DFT results

fluorinated α-Al<sub>2</sub>O<sub>3</sub> (0001) surface with an F coverage of 10.2 nm⁻², top Al atom (originally bonded to 3 F and 3 O) carrying 1 hfac (the surface has 1 F fewer), 1.37 nm² supercell with the surface rebuilt / r2SCAN+rVV10 (remark: the surface has many rebuilt forms, and lower ones may exist) / outward displacement of the Al atom 0.04 Å